Calculations on AsBrNiZn (Pmmn) with r2SCAN+rVV10 yield a formation enthalpy of -0.44 eV/atom.